{"formula": "Li6ThZr2N6", "sg": "P-31m", "xc": "r²SCAN", "cell volume per atom [Å³ per atom]": 11.1}
{"formula": "Mg2PN3", "sg": "No. 9", "case": "(010) surface plane", "xc": "r²SCAN", "VBM depth below vacuum [eV]": 5.55}